Computed values

Q: What does r²SCAN give for BaMg₂Ga₄Al intermetallic [R3̄m]?
A: The Bader partial charge averaged over Ba sites is 1.20 e, the Bader partial charge averaged over Mg sites is 1.44 e, the Bader partial charge averaged over Ga sites is -1.15 e and the Bader partial charge averaged over Al sites is 0.52 e.

Q: What does r²SCAN give for Mg3Pd4Sn [I4/mmm]?
A: The atomic volume is 16.2 A^3/atom.

Task: estimate the r²SCAN result for Y₂Co₃Ru intermetallic [R3̄m].
Answer: ΔHf -0.17 eV per atom

Q: What does r²SCAN+rVV10 give for Sr₂GaSnBi intermetallic [Pmmn]?
A: The EF-referenced center of mass of the occupied Sn 5p partial DOS is -1.84 eV, the 6s-projected electron count per Bi site in the occupied bands is 1.7, the EF-referenced center of mass of the occupied Bi 6s partial DOS is -10.66 eV, the 6p-projected electron count per Bi site in the occupied bands is 4.4 and the EF-referenced center of mass of the occupied Bi 6p partial DOS is -1.79 eV.

Q: What does r²SCAN give for La₂Ni₄GaAs₃ (lanthanum nickel gallium arsenide) [P4̄m2]?
A: The Bader partial charge averaged over La sites is 1.54 e, the Bader partial charge averaged over Ni sites is -0.23 e, the Bader partial charge averaged over Ga sites is 0.06 e and the Bader partial charge averaged over As sites is -0.74 e.

Q: What does r²SCAN give for MgRu₂Ga₂ intermetallic [P4/mbm]?
A: The 4d-projected electron count per Ru site in the occupied bands is 7.7, the EF-referenced center of mass of the occupied Ru 4d partial DOS is -1.98 eV, the 4s-projected electron count per Ga site in the occupied bands is 1.1, the EF-referenced center of mass of the occupied Ga 4s partial DOS is -6.97 eV, the 4p-projected electron count per Ga site in the occupied bands is 2.2 and the EF-referenced center of mass of the occupied Ga 4p partial DOS is -3.39 eV.

Q: What does r²SCAN give for GaSnO2F [P4mm]?
A: The energy above hull (E_hull) is 85 meV/atom, the cohesive energy is 4.49 eV per atom, the density is 5.79 g cm⁻³ and the formation enthalpy with spin-orbit coupling is -1.956 eV per atom.

Q: What does r²SCAN give for Zr₂Ir₅Ga intermetallic [Pbam]?
A: The abs. cross section per particle volume (small sphere in water, 400–700 nm) is 7.0 μm²/μm³ and the abs. cross section per particle volume (small sphere in water, 700–1350 nm) is 3.7 μm²/μm³.

Q: What does r²SCAN+rVV10 give for C2H12Cl4N4O2OsS2 [P-4]?
A: The average atomic basin volume of osmium from Bader analysis is 14.2 Å3, the average atomic basin volume of carbon from Bader analysis is 5.7 Å3, the average atomic basin volume of oxygen from Bader analysis is 18.1 Å3, the average atomic basin volume of nitrogen from Bader analysis is 15.7 Å3, the average atomic basin volume of hydrogen from Bader analysis is 2.6 Å3 and the average atomic basin volume of sulfur from Bader analysis is 22.8 Å3.

Task: estimate the r²SCAN result for Ho₃Ag₃Ga₈ intermetallic [Immm].
Answer: second-order elastic constant C44 62.3 GPa, second-order elastic constant C55 47.8 GPa and second-order elastic constant C66 70.3 GPa

Task: estimate the r²SCAN result for MnPd₉In₂ intermetallic [P4/mmm].
Answer: 5p-projected electron count per In site in the occupied bands 1.9 and EF-referenced center of mass of the occupied In 5p partial DOS -3.66 eV

Task: estimate the r²SCAN result for SrMg₁₀Ag₂ intermetallic [Fmmm].
Answer: 4d-projected electron count per Ag site in the occupied bands 9.9 and EF-referenced center of mass of the occupied Ag 4d partial DOS -5.20 eV

Task: estimate the r²SCAN result for La₄Ni₃Pt intermetallic [Pmm2].
Answer: 5d-projected electron count per La site in the occupied bands 2.3, EF-referenced center of mass of the occupied La 5d partial DOS -2.12 eV, 4f-projected electron count per La site in the occupied bands 0.2, EF-referenced center of mass of the occupied La 4f partial DOS -1.76 eV, 3d-projected electron count per Ni site in the occupied bands 8.9 and EF-referenced center of mass of the occupied Ni 3d partial DOS -1.73 eV

Task: estimate the HSE result for Sr₃GeS₄ [Pmn2₁].
Answer: calculated lowest direct bandgap 2.77 eV and calculated energy gap including spin-orbit interaction 2.76 eV

Task: estimate the r²SCAN result for NaCoTiSe₃ (sodium cobalt titanium selenide) [P2₁/m].
Answer: hole mass 6° off [101] 0.84 m_0, hole effective mass along [010] 3.4 m_0 and hole mass 5° off [101̄] 11 m_0

Q: What does r²SCAN give for CrFePd₁₄ intermetallic [P4/mmm]?
A: The ΔHf is -0.09 eV per atom.